Calculated properties

* Cd1 Cu4 O8 Zn1 (space group #216): GGA-PBEsol volume 10.7 Å3/atom
* Cd2 Cu4 Hf1 S8 Sn1 (space group #38): r²SCAN volume 21.1 Å3/atom
* Cd1 Mg1 Te3 Zn1 (space group #8): HSE volume 32.6 Å3/atom
* As2 In5 N2 P1 (space group #44): SevenNet-0 (machine-learned potential) volume 22.5 Å3/atom